Simulation summary

compound & symmetry & system & functional & result \\
\hline
La2Ni5Cu5 & Amm2 & -4.5% biaxial strain in the (001) plane, other dimensions held & DFT-PBE & average nearest-neighbor distance 2.472 Å; minimum distance from Ni to its nearest neighbors 2.395 Å; longest Ni–X distance (X = first-shell neighbor) 2.982 Å \\
niobium ditelluride (NbTe2) & Pa-3, No. 205 & on the lattice of ReTe2 & DFT-PBEsol & average nearest-neighbor distance 2.661 Å; average of the 6 shortest interatomic distances from the Nb site 2.661 Å \\
CuNi2O4 & Fd-3m & +1.6% biaxial strain in the (001) plane, other dimensions held & DFT-PBEsol & average nearest-neighbor distance 1.931 Å; minimum distance from O to its nearest neighbors 1.925 Å; longest O–X distance (X = first-shell neighbor) 1.966 Å \\
MoMnGe2 & P2_1, No. 4 & +2% biaxial strain in the (001) plane, other dimensions held & DFT-PBE & average nearest-neighbor distance 2.524 Å; minimum distance from Ge to its nearest neighbors 2.520 Å; longest Ge–X distance (X = first-shell neighbor) 3.181 Å \\
Zn4SnSiO8 & F-43m & +3.6% shear strain between [110] and [001] & DFT-r2SCAN & average nearest-neighbor distance 1.875 Å; minimum distance from O to its nearest neighbors 1.677 Å; longest O–X distance (X = first-shell neighbor) 2.045 Å \\
In3BAs4 & Pm, No. 6 & +4.5% uniaxial strain along [010], other dimensions held & DFT-PBE & average nearest-neighbor distance 2.417 Å; minimum distance from B to its nearest neighbors 2.101 Å; longest B–X distance (X = first-shell neighbor) 2.458 Å \\
molybdenum dioxide (MoO2) & P4_2/mnm, No. 136 & on the lattice of VO2 & DFT (LDA) & average nearest-neighbor distance 1.839 Å; average of the 6 shortest interatomic distances from the Mo site 1.899 Å \\
LiYSi & P-62m, No. 189 & -3.6% biaxial strain in the (0001) plane, other dimensions held & DFT-PBEsol & average nearest-neighbor distance 2.709 Å; minimum distance from Si to its nearest neighbors 2.606 Å; longest Si–X distance (X = first-shell neighbor) 2.902 Å \\
Mo4V & Fmmm, No. 69 & -4.5% uniaxial strain along [100], other dimensions held & DFT-PBE & average nearest-neighbor distance 2.624 Å; minimum distance from Mo to its nearest neighbors 2.588 Å; longest Mo–X distance (X = first-shell neighbor) 3.160 Å \\
Cd4SeTe3 & Pmm2, No. 25 & -4.5% biaxial strain in the (100) plane, other dimensions held & DFT-r2SCAN & average nearest-neighbor distance 2.672 Å; minimum distance from Te to its nearest neighbors 2.736 Å; longest Te–X distance (X = first-shell neighbor) 2.755 Å \\
graphite (carbon) & P6_3/mmc, No. 194 & +1% biaxial strain in the (0001) plane, other dimensions held & r²SCAN+rVV10 & average nearest-neighbor distance 1.433 Å; minimum distance from C to its nearest neighbors 1.433 Å; longest C–X distance (X = first-shell neighbor) 1.433 Å \\
BST50 (BaSrTi2O6) & Fm-3m, No. 225 & +3% shear strain between [110] and [001] & DFT-PBE & average nearest-neighbor distance 2.152 Å; minimum distance from Ba to its nearest neighbors 2.788 Å; longest Ba–X distance (X = first-shell neighbor) 2.848 Å \\
BiSbTe3 & - & 2D slab, +1% biaxial strain in its plane & DFT-PBEsol & average nearest-neighbor distance 3.021 Å; distance between the outermost atomic planes 7.369 Å; minimum distance from Bi to its nearest neighbors 3.066 Å; longest Bi–X distance (X = first-shell neighbor) 3.207 Å \\
niobium-tin (Nb3Sn) & Pm-3m, No. 221 & -1.5% biaxial strain in the (111) plane, other dimensions held & DFT-r2SCAN & average nearest-neighbor distance 2.933 Å; minimum distance from Nb to its nearest neighbors 2.933 Å; longest Nb–X distance (X = first-shell neighbor) 2.963 Å \\
Hg2SeTe & R3m, No. 160 & +3% biaxial strain in the (10-10) plane, other dimensions held & DFT-PBEsol & average nearest-neighbor distance 2.741 Å; minimum distance from Se to its nearest neighbors 2.698 Å; longest Se–X distance (X = first-shell neighbor) 2.771 Å \\
3C-SiC & F-43m & +3% biaxial strain in the (110) plane, other dimensions held & DFT-PBEsol & average nearest-neighbor distance 1.912 Å; minimum distance from C to its nearest neighbors 1.912 Å; longest C–X distance (X = first-shell neighbor) 1.939 Å \\